First-principles data

Formula  Space group  System  Theory  Substitutional energy [eV]
LaYP2  P4/mmm  Ba substituting for Y, 1 in 8  MACE-MPA-0 (machine-learned potential)  1.8